Crystal; Symmetry; Method; Remark; Mixing enthalpy with respect to R3 Ti₂PdTe₃Se₃ and R3 PdPt₂Te₃Se₃ [meV per atom]
TiPdPtTe₃Se₃; #146; vdW-DF-cx; doubtful: it includes the strain energy of another functional's geometry; 67.26